Q: What does optB88-vdW//rev-vdW-DF2 give for CoCl₂(a) → CoCl(a) + Cl(a) on CoAl(110)-Al/Co (remark: this method puts whole depositions too far uphill; the program warned about an electronic state)?
A: The ΔEr (each adsorbed species calculated separately) is -0.54 eV.